DFT results

Within r²SCAN, hexagonal SrIrSnH2 [P63/mmc] is found to have a volumetric mass density of 8.08 g cm⁻³, a formation energy ΔEcp relative to the most competing phases of 51 meV/atom, a cohesive energy of 3.95 eV atom⁻¹ and a DOS(EF) of 0.33 per eV per atom.